First-principles data

DFT-r2SCAN predicts that an O atom (bonded to 3 In and 1 Ga; 3.02 Å from the defect) at an O vacancy with one H 2.3 Å away (charge -1; as H on metal; the missing O was bonded to 1 In, 1 Ga and 1 Zn; the metals nearest to the vacant site are Ga at 1.6 Å, In at 1.8 Å, Zn at 2.6 Å, Zn at 2.9 Å and Ga at 3.4 Å) in amorphous In-Ga-Zn oxide (In:Ga:Zn = 2:1:1) (remark: such values missed their lab check; a learned potential made the glass; metals trap two of the electrons, and in HSE06 such forms are almost never as stable as charge +1) has an oxygen-17 quadrupolar coupling C_Q of 1.76 MHz and a quadrupole asymmetry parameter η of 0.55. BEEF-vdW on rev-vdW-DF2 geometries predicts that an ordered monolayer of the thiol C12H26S (R-SH → RS* + ½ H2, R = dodecyl) on pristine Ni(111) (5.5 molecules per nm², 2 per cell) (remark: not checked against measurements; uncertain by about 0.2 μB; not fully relaxed) has a spin moment change Δms of the FM slab on coating of -0.3 μB per molecule. DFT-PBEsol gives the band of the symmetric In-O stretch of OH bonded to three In (mixed with the In-O stretch of OH bonded to Hf and In; one mode per cell) at the reacting site after the step O-H* + HfCl4 → O-HfCl3* + HCl on hydroxylated (111) facet of bixbyite-structured In2O3 with 3.4 bridged OH groups/nm² (1.8 nm² cell) (remark: the product may have lower forms) a mean bond length ⟨r⟩ of the stretching bonds of 2.277 Å. DFT-r2SCAN predicts that Si-site Mn at the (113) twin boundary in the C54 phase of TiSi2 (one solute atom per 0.72 nm², with a the shortest axis and c the longest) (remark: not checked against measurements; the fracture surfaces are metastable; may depend strongly on the coverage) has a Rice-Wang strengthening energy per solute atom (positive = strengthening, negative = embrittling), solute in its most stable site on either fracture surface of 0.17 eV, a Δ(2γ_int), solute at its most stable site on either fracture surface of 0.04 J/m^2 and a surface binding energy of the solute with respect to a substitutional site in bulk TiSi2, most stable site on either fracture surface, negative for binding of -1.53 eV. rev-vdW-DF2 on r2SCAN+rVV10 geometries gives the reaction Al-O + H2 → Al-H + H-O of one molecule with one Al-O bond in a-Zr2Al2O7 (at one 1.81 Å bond picked for a low product, with the attacked Al bonded to 5 O, and the leaving O to 2 Al and 1 Zr at angles of 104° and 136° to the bond) (remark: the same calculation in r2SCAN+rVV10 missed its lab check on reaction energies; a learned potential made the glass; other bonds change too; the search is unsure in glasses with a metal; the attacked bond doesn't fully break) a ΔE_rxn (vs. free molecule + empty glass, negative = favourable) of 1.00 eV. PBEsol on HSE06 geometries predicts that Mn(i) in zinc-blende SiGe (an ordered alloy, charge +1, spin 2, about C3v symmetry, nucleus: Mn with 4 Si at 2.40 to 2.52 Å and 6 Ge at 2.81 to 2.83 Å, part of the defect and with the most spin) has a Voronoi atomic spin population ρ of 3.201 electrons. DFT-r2SCAN predicts that Hf at the Σ5 (001) twist boundary in face-centred cubic Rh (one solute atom per 0.72 nm²) (remark: only its sign was checked against measurements) has a Rice-Wang embrittlement energy per solute atom, signed negative for embrittlers and positive for cohesion enhancers, solute not redistributed after cleavage of 0.34 eV and a change in the Griffith work of interfacial separation due to the solute (solute left at the site where cleavage finds it) of 0.08 J/m^2. rev-vdW-DF2 on r2SCAN+rVV10 geometries predicts that the reaction B-O + H2S → B-SH + H-O of one molecule with one B-O bond in borophosphosilicate glass (BPSG) with 3 B and 2 P atoms per 14 Si atoms (Si28B6P4O75 cell) (at one 1.36 Å bond picked as typical, with the attacked B bonded to 3 O, and the leaving O to 1 B and 1 Si at an angle of 137° to the bond) (remark: not checked against measurements; the glass is a bond-switching model) has an energy of the pre-reaction complex relative to the gas-phase molecule and the bare glass of 0.20 eV. DFT-HSE06 gives vanadium replacing Pb in Pb2ZrTiO6 [R3m] (on the 3a site with 9 O neighbours at a mean 2.77 Å) (remark: less sure for a partly filled d or f shell; the carriers may be the host's own; a charge may not be stable; the host's gap is unsure; this method missed its lab check) a (0/−1) thermodynamic transition level above the valence band edge of 3.14 eV, a (0/−1) thermodynamic transition level below the conduction band edge of 0.78 eV, a (−1/−3) thermodynamic transition level above the valence band edge of 3.36 eV and a (−1/−3) thermodynamic transition level below the conduction band edge of 0.56 eV. DFT-HSE06 gives the (Y(Al) + B(Al)) complex in AlN (in its lowest form at each charge) (remark: a charge isn't stable at this strain; not checked against measurements) a defect level E(0/-1) − Ev, (001) biaxial strain of +2% of 5.192 eV. DFT-r2SCAN predicts that HfN [Fm-3m] (remark: not checked against measurements) has an area-normalised bulk conductance in the ballistic limit ([1-21] direction, 300 K) of 1.16 ×10¹⁵ S/m². PBE0-D3(BJ)//ωB97X-D3(BJ) gives the gas-phase abstraction reaction of WF6 with GeH3 to give WF5 and GeH3F (remark: the same calculation in ωB97M-V missed its lab check on transition metals' reaction enthalpies; strong spin-orbit coupling is left out) a 298 K reaction enthalpy of -25.1 kJ mol⁻¹. DFT-r2SCAN predicts that a Si₂Ge≡Ge• centre near the SiO2/relaxed Si0.25Ge0.75(001) interface (0.9 Å into the Si0.25Ge0.75 from interface 1, total charge 0, reaction: Ge• + H2O → Ge-OH + H) (remark: one path at one site in one model; the released atom ends up bonded, not free; not checked against measurements) has an EIS − E(DB⁰) − E(H2O, gas) of -0.20 eV and a relative energy of the transition state (zero: separated neutral dangling bond and H2O gas molecule) of 0.79 eV. ωB97X-D3(BJ) predicts that the RhCl(PF3)2 + SiHCl3 → Rh(SiCl3)(PF3)2 + HCl silylation transition state in the gas phase (singlet path, step 1 of 2) has an absolute frequency of the imaginary mode of 231 cm⁻¹, a r(Rh–H) for the extra bond linking the two reactants of 1.55 Å, a Mayer bond order of the additional Rh–H bond between the two reactants of 0.73 and a sum of Hirshfeld charges on the atoms of the first reactant of 0.07 e. DFT-r2SCAN predicts that interstitial H in amorphous In-Sn-O with an In/Sn atomic ratio of 5/1 (155-atom sample no. 4, Fermi level at the conduction band minimum, against ½H2) (remark: a learned potential made the glass; the activation energy is too high, to judge by measurements on In-Ga-Zn oxides) has an E_form,min + E_mig (long-range), charge +1 of -0.48 eV. HSE06 ΔSCF on r2SCAN+rVV10 geometries predicts that a C atom (in C6H15InN; bonded to 2 H and 2 C) of the adsorbed product of the step O-H* + InMe2(dmp) → O-InMe(dmp)* + CH4 (dmp = 3-dimethylaminopropyl) on hydroxylated wz-ZnO(0001) (5.6 μ-OH nm⁻²) (coverage 0.92 per nm²) (remark: not checked against measurements; the slab has an unscreened polarization field; the product may have lower forms) has a core-level C 1s binding-energy shift (relative to C bonded to 2 H and 2 C in gaseous InMe2(dmp)) of -1.99 eV. HISS gives the Cl_O defect in amorphous InGaZnO4 (at an O site originally bonded to Ga at 1.93 Å, Zn at 1.95 Å, Ga at 1.97 Å) (remark: a learned potential made the glass; not checked against measurements; one site in one model) a Fermi level, counted upwards from the conduction band minimum, at which the ion takes two electrons and parts into a neutral O vacancy and a distant ion (charge +1) of 0.51 eV. ωB97X-D3(BJ) gives the gas-phase abstraction Ru(cymene)(chd) + OH → Ru(cyclo[C(CH(CH2)(CH3))CHCHC(CH3)CHCH])(chd) + H2O (chd: 1,3-cyclohexadiene, cymene: p-cymene) a Hirshfeld atomic charge of ruthenium in product 1 of 0.32 e, a new O–H bond length in the second product of 0.96 Å, a MBO of the newly formed O–H bond in product 2 of 1.00 and a Hirshfeld atomic charge of O in the second reaction product of -0.33 e. ωB97M-V//ωB97X-D3(BJ) predicts that the entrance-channel complex of the gas-phase BBr3 + GeH3 → BBr2 + GeH3Br abstraction (doublet) (remark: not checked against measurements) has a H(298 K) − ΣH(free reactants, 298 K) of -29.9 kJ mol⁻¹. PBEsol (partly with r2SCAN force constants) + T-matrix predicts that F(O) in alpha-Al2O3 (charge -1, F relaxed off the site, like an interstitial beside a vacancy) (remark: not checked against measurements; the defect's scattering is probably a little low; a charged defect's resonance can depend on the cell's size) has a ν_res, lowest resonant scattering frequency of phonons, sharp or broad, from phase shifts of 3.0 THz. HSE06 on r2SCAN+rVV10 geometries gives the noncentrosymmetric orthorhombic Pca2₁ polymorph of Hf0.5Zr0.5O2 (clamped to the polar phase's (011) plane at -1% biaxial strain, in its own lowest orientation, one quasi-random Hf16Zr16O64 cell) (remark: not checked against measurements) a theoretical E_gap of 5.72 eV. r2SCAN+rVV10 with PBEsol's Born charges and ε∞ gives a periodic (001) heterostructure of alternating BaTiO3 and BaSnO3 perovskite layers (2 and 2 cation planes in turn, stress-free, space group Amm2, pseudocubic axes a ≤ b, single domain at 0 K and fixed strain) (remark: this method missed its lab check) a static relative permittivity εr (lowest principal value) of 19.1, a principal static dielectric constant ε2 (ε1 ≤ ε2 ≤ ε3) of 25.3 and a maximum principal static relative permittivity of 28.3. HSE06 (relaxed in HSE06) + transition-state theory with r2SCAN prefactors gives an O vacancy in amorphous In-Ga-Zn oxide (In:Ga:Zn = 4:1:1) (174-atom sample no. 1) (remark: a learned potential made the glass; not checked against measurements) an activation energy Ea for diffusion of the defect with charge +2 between 100 and 400 °C of 1.48 eV and a log₁₀(D₀ / cm² s⁻¹) for charge state +2, 100–400 °C of -0.3. optB88-vdW//rev-vdW-DF2 gives the reaction SiI3OC(CH3)(CHC(CH3)(O))* → SiI2OC(CH3)(CHC(CH3)(O))* + I* on Co/Si-terminated CoSi2(110) (remark: the same calculation in rev-vdW-DF2 missed its lab check; a lower, chelated state may have been missed; the saddle has no imaginary mode on a rigid slab) an intrinsic activation energy of the surface step, from the adsorbed reactant of 0.20 eV.